{"compound": "F/Si0.5Ge0.5(100)-(2×1) at a coverage of one F on each dimer atom", "system": "etch step (*Ge)(*Si)GeF2 + HF(g) → (*Ge)GeF3 + *SiH (HF breaking the Ge-Si back bond; once the site has reacted with 1 F2), at the Ge whose 2.40 Å bond ruptures, initially bound to F at 1.72 and 1.78 Å, Si at 2.40 Å and Ge at 2.43 Å, lateral cell area 1.22 nm²", "method": "transition-state theory on HSE06-D3(BJ)//r2SCAN+rVV10 with a CCSD(T) cluster correction", "remark": "r2SCAN+rVV10 missed its lab check on barriers; one random arrangement of the alloy", "log10 reaction rate (s⁻¹ per free site, from gas, 1 Torr, 25 °C)": -28.4, "log10 reaction rate (s⁻¹ per free site, from gas, 1 Torr, 250 °C)": -15.1, "log10 reaction rate (s⁻¹ per free site, from gas, 1 Torr, 600 °C)": -7.8, "log10(k/s⁻¹) for barrier crossing from the adsorbed state at 25 °C": -24.9, "log10(k/s⁻¹) for barrier crossing from the adsorbed state at 250 °C": -8.8, "log10(k/s⁻¹) for barrier crossing from the adsorbed state at 600 °C": -0.1}
{"compound": "BN", "system": "PKA on the N sublattice, hexagonal BN structure, atom with 3 B neighbours, 192 atoms at 0 K, lattice from r2SCAN+rVV10, recoil direction [1 -0.55 -0.45 -0.43] (45° from a bond), passing 0.6 Å from the N atom 5.0 Å along the path, one run with a 24.8 eV recoil", "method": "RPBE on r2SCAN geometries", "remark": "not checked against measurements", "stored energy of the relaxed damage [eV]": 8.90}
{"compound": "third transition state in the aqueous oxidation of the Si-Ge bond of Si(OH)3-GeH3 (a cluster model of SiGe) by H2O2 with F⁻", "system": "3 further explicit waters, etchant at 1 mol/L, its parts already together, multistep oxidation; at this point: Ge-O forms, O-O breaks and H transfer", "method": "B3LYP-D4/C-PCM", "r(Si–Ge_leaving) [Å]": 4.391, "absolute value of the imaginary frequency [cm-1]": 498}
{"compound": "Cr(C3H4N2)2(H2O)4³⁺ (aq)", "system": "octahedral, quartet, ligand bound by 2 ring N, protonated at ring N ×2; ligand, in any protonation state: imidazole", "method": "B3LYP-D4/C-PCM with no outer waters", "O–H bond length for the most positively charged H [Å]": 0.974, "vibrational ZPE [kJ mol⁻¹]": 655.3, "Cr coordination number": 6}
{"compound": "splitting of surface-bound SiF2I2 into surface-bound SiFI2 and one fluorine adatom on the molybdenum/silicon-terminated (110) face of tetragonal MoSi2", "method": "rev-vdW-DF2", "remark": "not checked against measurements", "reaction energy at infinite separation of the adsorbed species [eV]": -0.37}
{"compound": "reaction Al(CH3CH(CH2)CH3)2(iPr-amd)* → Al(CH3CH(CH2)CH3)(iPr-amd)* + CH3CH(CH2)CH3* on Al/Cu-terminated θ-CuAl2(101)", "system": "iPr-amd: N,N'-diisopropylacetamidinate", "method": "rev-vdW-DF2", "transition-state Al–C bond length for the bond being broken [Å]": 2.26, "absolute value of the transition-state imaginary frequency, frozen slab [cm-1]": 412, "net adsorbate charge at the transition state from Bader analysis [e]": -0.38, "ΔZPE‡ (forward) [eV]": -0.01}
{"compound": "clean AlN(11-20)", "system": "neutral Be atom on Al's site, 1.07 nm² cell", "method": "r2SCAN+rVV10", "remark": "includes a rearrangement of the surface; charges from the smooth valence density", "Bader charge of the Be atom (in the top atomic layer) [e]": 1.69, "Bader charge of the Be atom (in the second atomic layer) [e]": 1.71, "Bader charge of the Be atom (in the third atomic layer) [e]": 1.71, "Bader charge of the Be atom (in the fourth atomic layer) [e]": 1.70, "Bader charge of the Be atom (in the fifth atomic layer) [e]": 1.70}
{"compound": "ZrN", "space_group": "Fm-3m", "system": "in tension along [111], other stresses relaxed", "method": "r²SCAN", "remark": "past the first instability in r2SCAN", "ε_trans (⊥ load, ⊥ [1-10]) at ε_axial = +50% [%]": -5.1}